Calculated properties

ZrCr2S4, slab model of the (001) surface, about 11 Å thick (on the ordered crystal's own axes), with Te for the outermost S; GGA-PBEsol; net spin moment: 0.43 Bohr magnetons per atom
CoFeNb10 (I4/mmm, #139); r²SCAN; net spin moment: 0.13 Bohr magnetons per atom
FeCoSb4 (P2/m), (110) surface, 11.2 Å film; r²SCAN; net spin moment: 0.33 Bohr magnetons per atom
CrSb3S8 (R-3m); r²SCAN; net spin moment: 0.16 Bohr magnetons per atom